* KLaNb2O6 (P4/mmm), +1.8% shear strain between [001] and [100]: r²SCAN electronic density of states near the Fermi level (within about 0.2 eV) 0.288 states/eV per atom, energy relative to the unstrained structure 0.866 meV/atom, shear stress σs 1.196 GPa
* PdPtGe2 (Pmc2_1, orthorhombic): PBE electronic density of states near the Fermi level (within about 0.2 eV) 0.264 states/eV per atom
* CsCl-type RuSc, [001] axis strained by -3.6%, remaining dimensions unchanged: r²SCAN electronic density of states near the Fermi level (within about 0.2 eV) 0.799 states/eV per atom, Fermi-surface average of vF 5.751 10⁵ m/s
* ScCuO2 (P4/mmm, tetragonal): PBE electronic density of states near the Fermi level (within about 0.2 eV) 0.312 states/eV per atom, Fermi-surface average of vF 5.026 10⁵ m/s